* Ba3NiRu2Ir3Sb4As2 (#5): PET-OMat-S (machine-learned potential) polycrystalline transverse sound velocity 1.677 km/s, θ_D from the mean sound velocity 193.8 K
* ordered CuGa2PSe0.5S1.5 (#5): r2SCAN meta-GGA polycrystalline transverse sound velocity 3.058 km/s, θ_D from the mean sound velocity 375.9 K
* CsTiTeSe (#9): SevenNet-0 (machine-learned potential) polycrystalline transverse sound velocity 0.894 km/s, θ_D from the mean sound velocity 87.53 K
* ordered Cd0.4Hg0.6Se0.4Te0.2S0.4 (#6): Stillinger-Weber (force field) polycrystalline transverse sound velocity 1.812 km/s, θ_D from the mean sound velocity 199.2 K
* Ag2Si4BiAs5 (#1): PET-OMAD-S (machine-learned potential) polycrystalline transverse sound velocity 2.133 km/s, θ_D from the mean sound velocity 249.1 K
* MgCdZn4O6 (#12): DFT (PBEsol) polycrystalline transverse sound velocity 3.140 km/s, θ_D from the mean sound velocity 481.6 K
* NaAgTa2N4 (#82): PET-OMAD-S (machine-learned potential) polycrystalline transverse sound velocity 2.101 km/s, θ_D from the mean sound velocity 286.6 K
* Sc5BiSb3Te (Cm): MACE-MPA-0 (machine-learned potential) polycrystalline transverse sound velocity 2.616 km/s, θ_D from the mean sound velocity 291.5 K
* Ba2Ag4SnGe3 (Amm2): PET-MAD-S 1.6 (machine-learned potential) polycrystalline transverse sound velocity 2.004 km/s, θ_D from the mean sound velocity 231.0 K
* Pd2Pt2Ni4SiGe3 (Pm): MACE-MPA-0 (machine-learned potential) polycrystalline transverse sound velocity 1.704 km/s, θ_D from the mean sound velocity 240.5 K
* ordered Mg0.125Cd0.125Hg0.5Zn0.25Te (#8): PET-MAD-S 1.6 (machine-learned potential) polycrystalline transverse sound velocity 1.374 km/s, θ_D from the mean sound velocity 142.9 K
* ordered Sr0.5Ca0.5SeS (#30): SevenNet-l3i5 (machine-learned potential) polycrystalline transverse sound velocity 2.413 km/s, θ_D from the mean sound velocity 275.6 K
* FeZn2 (#141): r2SCAN meta-GGA polycrystalline transverse sound velocity 2.563 km/s, θ_D from the mean sound velocity 363.1 K
* Bi6Sb3AsSe4 (#1): PET-MAD-S 1.6 (machine-learned potential) polycrystalline transverse sound velocity 1.450 km/s, θ_D from the mean sound velocity 152.0 K
* ordered Sr2Si0.5Ge0.5O4 (#7): rigid-ion Morse (force field) polycrystalline transverse sound velocity 2.718 km/s, θ_D from the mean sound velocity 365.5 K
* ordered CuAlTe0.75Se0.25S (#1): PET-MAD-S 1.6+D3(BJ) (machine-learned potential) polycrystalline transverse sound velocity 2.544 km/s, θ_D from the mean sound velocity 304.8 K